DFT results

## tetragonal LaIr2Al2B in P4/mmm, tetragonal
MACE-MPA-0 (machine-learned potential) results
elastic constant C44: 67.05 GPa
polycrystalline Poisson's ratio ν (Hill average): 0.289
polycrystalline longitudinal sound velocity: 4.763 km s⁻¹
v_t (polycrystal): 2.594 km s⁻¹
Debye temperature from elastic wave velocities: 335.3 K

## hexagonal molybdenum dinitride (MoN2) in P-6m2, hexagonal
r2SCAN results
lattice parameter along the a axis: 2.906 Å
lattice parameter c: 3.876 Å
mass density: 7.262 g/cm³
average nearest-neighbour interatomic distance: 1.624 Å
average bond length from Mo to its 6 closest atoms: 2.087 Å